Computed values

Q: What does r2SCAN+rVV10 give for LaTaO$_4$(100) [P2$_1$/c]/CuInS$_2$(110) [I$\bar{4}$2d]?
A: The ideal work of separation (W$_{sep}$) is 0.912 J/m², the d$_{min}$ (film–substrate) is 2.06 Å and the interface dipole potential is -1.67 eV.